Simulation summary

compound  space group  functional  remark  result
Ac3MnSi5  P-62m  r2SCAN  -  volume 23.8 Å³/atom
Er8Os5Cu3  Pm-3m  r2SCAN  4f moments left out  magnetic moment 0.00 μB/atom
monoclinic As$_8$Ca$_3$Fe$_8$La  #12  r2SCAN  -  shear modulus 27 GPa; Young's modulus 72 GPa
orthorhombic CdFO$_4$TiY  #62  HSE06  -  calculated band gap 3.94 eV